Calculated properties

Cu2O5S (space group Pnnm) was studied in r²SCAN, where its m*_h,∥c equals 13 m0.

Ba3O2Cl2 (space group C2/m) was studied in r²SCAN+rVV10, where its hole mass along the b-axis equals 1.6 m0 and its hole effective mass along the a axis equals 45 m0.

Within r²SCAN+rVV10, C16H11CdIN2O (space group P-1) is found to have a hole effective mass at 16° from [1−11] of 3.0 m0, a hole effective mass at 23° from [1−1−1] of 10 m0 and a hole effective mass at 19° from [110] of 13 m0.

Within r²SCAN+rVV10, In3CdNa3Cl8 (space group R-3m) is found to have an ab-plane hole mass of 5.0 m0 and a m*_h,∥c of 0.64 m0.